An atomically thin sheet of Br3 Cl1 Cr2 I2 was studied in hybrid DFT (HSE06), where its net spin moment equals 0.8 μB per atom.
orthorhombic Bi2 Fe1 O6 Ru1 (space group Pmm2) (biaxially strained by +1% in the (100) plane, cell otherwise fixed) was studied in rev-vdW-DF2 (remark: doubtful), where its net spin moment equals 0.3 μB per atom.